{"compound": "AlCa2Li", "space_group": "Fm-3m", "method": "phonons alone in r2SCAN, at 300 K", "mean free path of electrons at 300 K in r2SCAN, with any correction for spin-orbit coupling [nm]": 6.9, "phonon-limited resistivity at 300 K in r2SCAN, with any correction for spin-orbit coupling [μΩ cm]": 55.59}
{"compound": "CsZr4O4(AsO4)3", "space_group": "P-42m", "system": "(101) surface", "method": "r²SCAN", "remark": "may be polar", "surface energy [J/m2]": 0.81}
{"compound": "CoFeP2", "space_group": "Pmn21", "method": "r²SCAN", "density [g/cm³]": 6.58, "energy above competing phases [meV/atom]": 1, "cohesive energy [eV/atom]": 4.52, "states at Fermi level [per eV per atom]": 0.24}
{"compound": "BaLa7Y7HfO24", "space_group": "P1", "method": "r²SCAN", "bulk modulus [GPa]": 144}
{"compound": "O38TiW18", "space_group": "C2/m", "method": "r²SCAN", "bulk modulus [GPa]": 281}
{"compound": "AuCuGa2Te4", "space_group": "Pc", "method": "r²SCAN", "computed band gap [eV]": 0.40}
{"compound": "Na2PbNiO4", "space_group": "C2/c", "method": "Boltzmann equation in r2SCAN+U", "mean width of the phonons, as a share of their frequency, in r2SCAN+U at 300 K [%]": 2.4}
{"compound": "CaMg2N2", "space_group": "P-3m1", "method": "HSE", "net magnetic moment [μB/atom]": 0.00}
{"compound": "C8Ta3Ti7", "space_group": "Pm", "method": "r2SCAN, intrinsic part, bands filled at 300 K", "spin Hall conductivity in r2SCAN [ħ/e S/cm]": -542, "spin Hall conductivity in r2SCAN with the spin along its own flow [ħ/e S/cm]": 234}
{"compound": "BaGa2O4", "space_group": "P63", "method": "r²SCAN", "density [g/cm³]": 5.15, "energy above competing phases [meV/atom]": 6, "cohesive energy [eV/atom]": 5.17}
{"compound": "Mo3O8Ta", "space_group": "P1", "system": "(011) facet", "method": "r²SCAN", "surface energy [J/m2]": 1.23}
{"compound": "O6SnTi2", "space_group": "C2/c", "system": "gap: HSE06, wavelength: 2000, thickness: 500", "method": "r2SCAN with independent particles and HSE06's gap", "spread of the onset of absorption between polarisations [eV]": 0.19, "absorption coefficient at 2000 nm [per μm]": 0.00, "limiting solar efficiency of a film 500 nm thick [%]": 0.0, "electronic permittivity by independent particles": 4.86, "Abbe number": 23.0}
{"compound": "AuRb", "space_group": "Pm-3m", "method": "r²SCAN", "net magnetic moment [μB/atom]": 0.00}
{"compound": "RhTe2", "space_group": "Pnnm", "method": "r2SCAN+rVV10", "net magnetic moment [μB/atom]": 0.00}
{"compound": "CaHf2N4Y", "space_group": "P2/m", "method": "r2SCAN, from the optical spectrum", "plasma energy of the free electrons [eV]": 4.91}
{"compound": "AsBO3", "space_group": "Pna21", "method": "r²SCAN", "bulk modulus [GPa]": 11}
{"compound": "S3Zr2", "space_group": "R-3", "method": "r2SCAN+rVV10", "net magnetic moment [μB/atom]": 0.00}
{"compound": "orthorhombic F3Y", "space_group": "Pnma", "method": "r²SCAN", "bulk modulus [GPa]": 123}
{"compound": "RhRu3Sc3Sn", "space_group": "R-3m", "method": "r2SCAN, with independent particles", "film's extinction coefficient k at 365 nm": 2.42, "film's refractive index n at 365 nm": 3.73}
{"compound": "CdRb2Se4Zn2", "space_group": "Ibam", "method": "r²SCAN", "shear modulus [GPa]": 11, "Young's modulus [GPa]": 30}
{"compound": "BBe2CuS4", "space_group": "I-42m", "system": "temperature: 300, mass of: S, mass: 79.0", "method": "Boltzmann equation in the hybrid HSE06, with S's mass set to 79", "share of the lattice thermal conductivity that is tunnelling between modes at 300 K by the Boltzmann equation in HSE06, with one element's mass changed [%]": 0.50, "share of the heat-carrying phonons' scattering that is by four-phonon collisions at 300 K by the Boltzmann equation in HSE06, with one element's mass changed [%]": 7.8, "free path beyond which half of the heat is carried at 300 K by the Boltzmann equation in HSE06, with one element's mass changed [nm]": 162.9, "lattice thermal conductivity along a at 300 K by the Boltzmann equation in HSE06, with one element's mass changed [W/(m K)]": 22.61, "lattice thermal conductivity along b at 300 K by the Boltzmann equation in HSE06, with one element's mass changed [W/(m K)]": 22.61, "lattice thermal conductivity along c at 300 K by the Boltzmann equation in HSE06, with one element's mass changed [W/(m K)]": 23.78}
{"compound": "As4BrCa2Pr3", "space_group": "R-3m", "method": "r2SCAN+rVV10", "formation energy [eV/atom]": -1.78}
{"compound": "La2NiO6Ru", "space_group": "P21/c", "method": "r²SCAN", "lead of parallel spins over the best other order [meV per magnetic atom]": -11}
{"compound": "Ba2O12Sr2TlV3", "space_group": "P21/m", "method": "HSE", "computed band gap [eV]": 4.37}